Computed values

Q: What does r2SCAN+rVV10 give for the reaction RuO4 → RuO3* + O* at a full inhibitor layer of pyrrole (bound by pyrrole → C4H4N* + ½ H2; 3.9 per nm²), less one molecule per cell, on clean (100)-oriented TiN surface (1.78 nm² cell) (remark: an unconfirmed saddle; the inhibitors move aside, over an unknown barrier)?
A: The Bader charge on the reacting Ti atom in the transition state is 1.96 e, the Bader charge on the reacting Ru atom in the transition state is 1.48 e and the Bader charge on the reacting O atom in the transition state is -0.99 e.